Computed values

r²SCAN+D4 predicts that Pt₃Sb₂ [Ibam] has a ΔH_f of -0.39 eV per atom.